- SiO2 on Si(001), O atom (bonded to 2 Si at 1.59 to 1.63 Å with an angle of 143°; 3.9 Å from the defect's centre; 0.2 Å into the Si from the interface) at C on Si's site with added H (charge -1; 3.8 Å into the Si from the interface) in a stack: HSE06 ΔSCF (remark: atoms' shifts narrowly missed their lab check; one small model of the interface; includes this model's interface dipole) O 1s BE shift (reference: mean peak position inside the amorphous SiO2, defect absent) -1.65 eV
- the aqueous equilibrium [WO3(H3SiO4)]⁻ + H4SiO4 ⇌ [WO2(H3SiO4)2(OH)]⁻, ligand, in any protonation state: silicate: ωB97M-V/C-PCM//B3LYP-D4 with no outer waters (remark: not checked against measurements, and ωB97M-V/SMD's mean absolute error on binding constants is 9.3 log units) log K at 25 °C 2.3
- amorphous In-Ga oxide (In:Ga = 1:5), O atom (bonded to 2 In and 2 Ga at 1.96 to 2.31 Å), defect-free, quenched sample 7: r2SCAN with semicore states (remark: such values missed their lab check; a learned potential made the glass) ¹⁷O QCC (C_Q) 3.26 MHz
- ordered In0.25Al0.75As (#215), interstitial Cl atom, ordered alloy: r2SCAN with HSE06 band edges (remark: a lower state may be missing) E(1+/1-) - E_VBM 0.96 eV, E_CBM - E(1+/1-) 1.19 eV
- single Br-for-Si substitution 3.4 Å under the mixed Si–Ti termination of TiSi(210), b < c < a setting: BEEF-vdW on rescaled rev-vdW-DF2 geometries (remark: the same calculation in rev-vdW-DF2 missed its lab check on pure metals) incorporation energy of Br in place of Si (Br supplied by gaseous HBr minus ½ H2, displaced atom going to crystalline Si) 3.25 eV, segregation energy ΔE_seg referenced to a like site 5.0 Å beneath the surface (negative values favour this site) -0.15 eV
- bulk solid MgF2 (P42/mnm), etch reaction MgF2(s) + Hdmae(g) → MgF(dmae)(g) + HF(g) (dmae = 2-dimethylaminoethoxide): HSE06-D3(BJ)//r2SCAN+rVV10 (remark: only r2SCAN+rVV10 has a lab check's verdict) ΔE_overall per atom removed 4.04 eV
- acetylacetone (enol) adsorbed on bare amorphous Al2O3, adsorbed without dissociation, 0.90/nm²: r2SCAN+rVV10 (remark: one small patch, and a learned potential made the glass; at best metastable, as a reacted form is lower in r2SCAN+rVV10) shortest adsorbate–surface O–Al distance 1.75 Å, shortest adsorbate–surface C–O distance 1.43 Å
- β-carborundum, C-site N neighboring the Si vacancy, 3C polytype, charge -1, spin 1, about C3v symmetry, nucleus: Si with 4 C at 1.82 to 1.91 Å, 1.82 Å from the atom with the most spin, mean of 3 alike: HSE (remark: the isotropic part lacks core polarization) ²⁹Si Fermi contact term 13.0 MHz, anisotropic HF interaction constant b for ²⁹Si (defined by A∥ = a + 2b) 0.13 MHz
- otherwise H-capped GaN(0001) (in-plane strain ε = −3.0%), reaction NH3(g) + CH3* → NH2* + CH4(g) (exchange with a surface group; the molecule's H atom bonds to the surface group's C atom, and the rest of the molecule stays on the surface) at a surface Ga atom, fractional H surface coverage 0.75, Ga-H at a neighbouring site, slab supercell with 0.99 nm² surface area per side: rev-vdW-DF2//r2SCAN+rVV10 (remark: not checked against measurements; includes a rearrangement after desorption) ΔE_des of the gaseous product -0.32 eV
- clean GaAs(110) surface, reaction H2S(g) → SH* + H* (dissociative adsorption; SH goes to the Ga atom and H to the As atom) at two bonded surface atoms (bare Ga and bare As), A = 1.35 nm² per surface cell: r2SCAN+rVV10 (remark: this method missed its lab check on barriers) Ea from the adsorbed state 0.98 eV, transition-state energy relative to the separated reactants 0.12 eV, reverse activation energy 1.07 eV
- interstitial H in amorphous In-Mg oxide (In:Mg = 5:1), mean over 6 sites with 3 In around the hydroxyl's O, Fermi level at the conduction band minimum, against ½H2: HSE (remark: a learned potential made the glass; not checked against measurements) formation energy in charge state +1 -1.02 eV
- first transition state in the aqueous cleavage of the Si-O bond of Si(OH)3-OB(OH)2 (a cluster model of borosilicate glass) by HF2⁻ with NH4⁺, 3 further explicit waters, etchant at 1 mol/L, its parts already together, associative path; at this point: Si-F forms: ωB97M-V/SMD//B3LYP-D4 bond order (Wiberg) of the Si–O linkage to the departing fragment 0.62, IAO charge on the central Si atom 1.92 e, IAO charge on the leaving O -0.89 e, Wiberg index of the developing Si···F bond 0.22
- amorphous Ga-Zn oxide (Ga:Zn = 1:1), O atom (bonded to 1 Ga and 2 Zn; 2.99 Å from the defect) at interstitial H (charge -1; as a hydroxyl; nearest metals Ga at 2.3 Å, Zn at 2.4 Å, Zn at 2.6 Å, Zn at 2.7 Å and Zn at 2.9 Å): LAK on r2SCAN geometries (remark: such values missed their lab check; a learned potential made the glass; metals trap two of the electrons; the sign means little, as η is near 1) ¹⁷O QCC (C_Q) -3.93 MHz
- iridium(IV) oxide (#136), V_O–Ar complex: RPBE on rescaled r2SCAN geometries (remark: not checked against measurements) log10 of the vacancy concentration per host atom required to trap 50% of the Ar at 100 °C -53.2, log10 of the vacancy concentration per host atom required to trap 50% of the Ar at 400 °C -29.8, log10 of the vacancy concentration per host atom required to trap 50% of the Ar at 800 °C -19.0
- monoclinic hafnium dioxide, O-site C neighboring Hf-site Sc, charge +2, spin 1/2, on the O site with 3 Hf at a mean 2.08 Å, about C1 symmetry, nucleus: Hf with 6 O at 2.07 to 2.20 Å and 1 C at 2.29 Å, 2.29 Å from the atom with the most spin: DD-PBE0 on HSE06 geometries local spin population from Voronoi analysis 0.099 electrons
- Sc-Al compound ScAl (#221), Al-site Ge: RPBE on r2SCAN geometries (remark: not checked against measurements) dissolution energy of Ge with elemental bulk Ge and Al as reference states -0.08 eV
- hydroxylated rutile SnO2(110) with 4.7 terminal and 4.7 bridging OH groups per nm², reaction O-H* + WF6 → O-WF5* + HF (first ligand exchange), A = 1.29 nm² per surface cell: HSE06-D3(BJ)//r2SCAN+rVV10 (remark: r2SCAN+rVV10 missed its lab check on barriers; sensitive to the slab's thickness) forward barrier from an intermediate state 0.70 eV, transition-state energy relative to the separated reactants -0.46 eV, reverse activation barrier with an intermediate as starting state 0.83 eV, overall energy barrier including desorption (largest rise from any state to a later one) 0.94 eV
- the aqueous cleavage of the Si-N bond of Si(OH)F2-NHSiH3 (a cluster model of silicon nitride) by H3PO4 with H3O⁺, 3 further explicit waters, etchant at 1 mol/L, its parts already together, associative path: r2SCAN-D4/SMD//B3LYP-D4 (remark: this method missed its lab check; no saddle was found, so a constrained structure stands in for it) ΔG(TS3, Si–N cleavage) vs. separated reactants at 25 °C 15.9 kJ mol⁻¹
- reaction of MoO(NH2)2Cl2 with NH3 to form MoO(NH2)3Cl and HCl in the gas phase: r2SCAN-D4//ωB97X-D3(BJ) (remark: the same calculation in ωB97M-V missed its lab check on activation energies; a lower saddle may exist) TS enthalpy at 298 K relative to separated reactants (singlet pathway, step 2 of 2) 23.7 kJ mol⁻¹
- gallium zinc oxide (amorphous, 1 Ga per 2 Zn), Zn atom (bonded to 4 O at 1.91 to 2.10 Å), non-defective cell, melt-quench realization 4: r2SCAN with semicore states (remark: such values missed their lab check; a learned potential made the glass) ⁶⁷Zn quadrupolar coupling constant C_Q 35.3 MHz
- [Y(C2H4O7P2)(H2O)4]⁻(aq), capped trigonal prismatic, singlet, ligand bound by 3 phosphoryl O, protonated at alcohol O; ligand, in any protonation state: 1-hydroxyethane-1,1-diphosphonate: B3LYP-D4/C-PCM with no outer waters shortest interatomic distance from Y to the ligand's phosphoryl O 2.226 Å, longest Y–O(phosphoryl) bond length 2.337 Å, d_min(Y–OH2) 2.388 Å, longest Y–O(H2O) bond 2.419 Å
- oxygen outdiffusion at the copper (111) surface, surface coverage of 5.9 O atoms per nm², 3 per supercell, most weakly adsorbed atom going from its most favorable site no deeper than 2.15 Å to its most favorable surface site, the rest left on the surface: rev-vdW-DF2 + harmonic transition-state theory (remark: not checked against measurements; a host atom moved far off its site; rough, as the saddle is mainly a motion of other atoms; the saddle leads to a state with another adatom moved) lg(k/s⁻¹) at 200 °C 9.7, lg(k/s⁻¹) at 300 °C 10.2, lg(k/s⁻¹) at 400 °C 10.6
- added In atom in a-Ga2O3, defect charge +3, EF at mid-gap, mean over cells (lowest-energy site in each): DD-PBE0 on r2SCAN geometries (remark: not checked against measurements; a learned potential made the glass) E_sol (ref. free In atom) -5.32 eV
- Ni in the symmetric tilt Σ3(111)/[1-10] GB of fcc Al, 0.83 nm² per solute atom: r²SCAN (remark: only its sign was checked against measurements; may depend on the cell's size) Rice-Wang embrittlement energy per solute atom, signed negative for embrittlers and positive for cohesion enhancers, solute not redistributed after cleavage 0.29 eV, Δ(2γ_int), solute left at its as-cleaved site 0.06 J/m²
- indium gallium oxide (amorphous, 1 In per 2 Ga), O atom (neighbours Ga at 1.87 Å (which has 4 O), Ga at 1.91 Å (4 O), Ga at 1.93 Å (4 O)), undefected host, quenched structure no. 2, broadening width 1 eV, energies corrected to reproduce the experimental peak in ZnO: r2SCAN with half a core hole (remark: not checked against measurements; a learned potential made the glass) cross section at the 1st of 2 maxima in the O K-edge NEXAFS spectrum 1.49 Mb, oxygen K-edge photoabsorption cross section at peak 2 of 2 1.15 Mb
- amorphous InGaZnO4, Zn atom (bonded to 3 O; to 4 O without the defect; 1.82 Å from the defect) at an O vacancy holding one H (charge -1; as H on metal; the missing O was bonded to 1 Ga and 3 Zn; nearest metals Zn at 1.6 Å, Zn at 1.8 Å, Ga at 1.9 Å, Zn at 2.0 Å and In at 3.4 Å): r²SCAN (remark: such values missed their lab check; a learned potential made the glass; metals trap two of the electrons, and in HSE06 such forms are almost never as stable as charge +1) ⁶⁷Zn quadrupolar coupling constant C_Q -15.4 MHz, EFG asymmetry parameter η 0.29
- H3PO4 attack on a Hf(OH)3-OHf(OH)3 cluster representing HfO2 with Hf–O bond rupture in aqueous medium, 6 additional explicit H₂O, etchant at 1 mol L⁻¹, path starting with binding of the new group at the metal center: ωB97M-V/SMD//B3LYP-D4 (remark: this method missed its lab check; includes the metal's uptake of water; the metal may hold too few waters; forms with a further bridge, which can be much lower, were left out) E_elec(RC) rel. to isolated reactants -248.6 kJ mol⁻¹, TS1 electronic energy relative to the free reactants (Hf-O bond forms) -229.0 kJ mol⁻¹, Eel(intermediate) − Eel(separated reactants) with the bond intact and a new non-H2O ligand on the metal -269.7 kJ mol⁻¹, relative electronic energy of the product complex (separated reactants set to zero) -252.9 kJ mol⁻¹
- one Xe atom on free-standing monolayer h-BN with a triangular nine-atom hole (six B and three N) whose 9 rim atoms each carry one H, at the maximum of the minimum-energy path through the sheet: r2SCAN+rVV10 enlargement of the opening, measured as the mean in-plane movement of the guest's nearest neighbours away from it 0.06 Å
- reactant complex of the gas-phase protolysis TaHCp2(OH)2 + H2O → TaCp2(OH)3 + H2, spin-zero state: ωB97X-D3(BJ) length of the Ta–H bond that is cleaved in the reaction 1.76 Å, Mayer bond order (MBO) of the Ta–H bond cleaved during the reaction 0.91, length of the H–O bond that is cleaved in the reaction 0.99 Å, Mayer bond order (MBO) of the H–O bond cleaved during the reaction 0.94, distance between the Ta and O atoms that become bonded in the reaction 3.84 Å, Mayer bond order for the tantalum–oxygen bond established in the course of the reaction 0.00
- disilicon dinitride oxide (#36), Si-site Co, μ_tot(q = 0) = 5 μB, μ_tot(q = -1) = 4 μB: HISS (remark: such values missed their lab check) Franck–Condon shift dFC in charge state 0, from the geometry of charge state -1 0.84 eV, dimensionless Huang–Rhys coupling constant S for the defect relaxing in charge state 0 from its charge -1 geometry 12, effective vibrational energy ħΩ of the charge 0 state along the 0/-1 configuration coordinate 57 meV, Franck–Condon shift dFC in charge state -1, from the geometry of charge state 0 0.97 eV, dimensionless Huang–Rhys coupling constant S for the defect relaxing in charge state -1 from its charge 0 geometry 13, effective vibrational energy ħΩ of the charge -1 state along the 0/-1 configuration coordinate 63 meV
- H abstraction from Si2H6* forming SiH3SiH2* and H* on Rh(211) functionalized with 1.7 acac per nm², 1.78 nm² cell, acac: acetylacetonate: harmonic transition-state theory on optB88-vdW//rev-vdW-DF2 (remark: the same calculation in rev-vdW-DF2 missed its lab check on clean surfaces' barriers; it may split as it lands; only an estimate, as no saddle converged) log10 kf(200 °C) in s⁻¹ -7.5, log10 kf(300 °C) in s⁻¹ -4.1, log10 kf(400 °C) in s⁻¹ -1.7
- added Ge atom in a-AlN, average of the lowest-energy sites of the cells: HSE06 on r2SCAN geometries (remark: not checked against measurements; a learned potential made the glass; a charge between them is left out, as it didn't stay on the guest) E(4+/2+) - E_VBM 0.64 eV